crystal & symmetry & system & theory & remark & result \\
\hline
HfSn2GeO8 & Imm2 & - & PBE & - & mean electron mass 0.25 electron masses \\
hexagonal ordered In0.5Ga0.5Se & P-6m2 & (0001) plane strained biaxially by +1.6%, remaining dimensions unchanged & GLLB-SC & - & mean electron mass 0.12 electron masses \\
rhombohedral W2Si3C5 & R3m & -2% [0001] uniaxial strain & PBEsol & - & lattice constant a 3.114 Å; lattice constant c 39.82 Å; density 7.629 g/cm³; mean distance to the nearest neighbour 1.916 Å; shortest distance from C to its first shell of neighbours 1.875 Å; longest distance from C to its first shell of neighbours 2.076 Å \\
trigonal FeIr3Ni2Si3 & P3m1 & - & r²SCAN & - & density 11.17 g/cm³; mean distance to the nearest neighbour 2.330 Å; lattice constant a 3.863 Å; lattice constant c 9.592 Å; mean distance from the Fe site to its 8 nearest neighbours 2.426 Å \\
monoclinic TaNbO5 & P2/m & (100) biaxial strain, ε = -1% & PBEsol & doubtful & hole mass (harmonic mean over directions) 4.787 m_e \\
tetragonal SnZnO2 & P4/nmm & - & r²SCAN & doubtful: it includes the strain energy of another functional's geometry & energy of formation -1.31 eV per atom \\
monoclinic NaCuI2O6 & Pc & - & PBEsol & - & mean electron mass 0.69 electron masses \\
Pt2Mo-type VNi2 & Immm & (100) plane strained biaxially by -1.5%, remaining dimensions unchanged & MS2 & - & mean Fermi velocity 3.523 10⁵ m/s \\